Simulation summary

formula; method; remark; change in diffusion activation energy from bulk to boundary (direction of lowest activation energy) [eV]; E_a,gb(min) − E_a,bulk + ΔE_seg [eV]
diffusion of magnesium atoms along the Σ9 coincidence-site-lattice symmetric tilt boundary (221)[1-10] in fcc copper; RPBE; "the same calculation in r2SCAN missed its lab check; may depend on the cell's width"; -0.82; -1.09